Q: What does hybrid DFT (HSE06) give for Hf$_\text{Ti}$ (next to 12 Mn and 4 Ti) in Ti$_{3}$Mn$_{8}$Ga (space group P3m1) (1 out of 9) (remark: doubtful: the cells may differ in a second way, such as a distortion that only some of them made, so their differences needn't come from the stated change)?
A: The density of states within about 0.4 eV of the Fermi level is 0.559 states/eV per atom.

Q: What does DFT-LDA give for AcScTeO$_{6}$ (space group P312)?
A: The mean electron effective mass is 0.51 electron masses.

Q: What does DFT (PBEsol) give for the (0 0 1) facet of PtBiSb (space group P2$_{1}$3) (slab thickness = 9.9 Å)?
A: The density of states within about 0.2 eV of the Fermi level is 0.410 states/eV per atom.

Q: What does DFT (PBEsol) give for neutral H$_\text{i}$ in hafnium germanate (space group I4$_{1}$/amd) (36-atom supercell)?
A: The net spin moment of the cell is 1 μB and the largest spin moment on one atom is 0.153 μB.

Task: estimate the DFT (PBEsol) result for the (1 0 0) facet of TaRh$_{2}$Ni (space group I4/mmm) (slab thickness = 7.7 Å).
Answer: surface energy 2.73 J/m²

Q: What does r²SCAN+rVV10 give for Ge$_\text{Mo}$ in fergusonite-type calcium molybdate (1 out of 4)?
A: The substitution energy is 6.28 eV.

Task: estimate the hybrid DFT (HSE06) result for the (0 1 0) facet of CsMgTlTe$_{2}$ (space group C2/m) (slab thickness = 7.0 Å).
Answer: ionization potential 4.41 eV

Q: What does OFR2 give for A15 Nb$_{3}$Pt (space group Pm$\bar{3}$n)?
A: The density of states within about 0.4 eV of the Fermi level is 1.115 states/eV per atom.

Q: What does MS-B86bl give for Na substituting for Ni in Ni2In3 (space group P-3m1) (1 in 12)?
A: The density of states within about 0.4 eV of the Fermi level is 0.349 states/eV per atom.

Task: estimate the PET-MAD-S 1.6 (machine-learned potential) result for Y$_{3}$Zn$_{2}$Ga (space group P$\bar{3}$m1).
Answer: lowest optical phonon at the zone centre (negative if imaginary) 80.86 cm⁻¹

Task: estimate the DFT (PBEsol) result for the (0 0 1) facet of KHSe$_{3}$ (space group P$\bar{1}$) (slab thickness = 6.3 Å).
Answer: electron affinity 3.67 eV

Task: estimate the r²SCAN+rVV10 result for LiZrRhSn (space group F$\bar{4}$3m).
Answer: mean electron effective mass 2.47 electron masses